formula & case & functional & remark & result \\
\hline
a free-standing (101) film of 8 cation layers cut from polar orthorhombic (Pca21) HfO2 & polar axis c, with 2 × (OH⁻ added on the positive face and H⁺ added on the negative face) per 36 Å² cell & r2SCAN+rVV10 & not checked against measurements & effective coordination number in cation layer 7 (counted from the polarization's positive face) 6.3; effective coordination number in cation layer 8 (counted from the polarization's positive face) 5.2 \\
freestanding (011)-oriented ZrO2 thin film 8 cation layers thick, cut from the ferroelectric orthorhombic Pca2_1 phase & polar axis c, in-plane lattice relaxed, with areas as cut, with 1 × (OH⁻ added on the positive face and H⁺ added on the negative face) per 38 Å² cell & r2SCAN+rVV10 & not checked against measurements & effective coordination number in cation layer 7 (counted from the polarization's positive face) 6.8; effective coordination number in cation layer 8 (counted from the polarization's positive face) 5.3 \\
a free-standing (110) film of 10 cation layers cut from monoclinic (P21/c) Hf0.5Zr0.5O2 & Hf and Zr in alternate planes, bare & r2SCAN+rVV10 & not checked against measurements & effective coordination number in cation layer 7 (counted from the face with the higher vacuum level) 6.7; effective coordination number in cation layer 8 (counted from the face with the higher vacuum level) 6.7; effective coordination number in cation layer 9 (counted from the face with the higher vacuum level) 6.5; effective coordination number in cation layer 10 (counted from the face with the higher vacuum level) 5.3 \\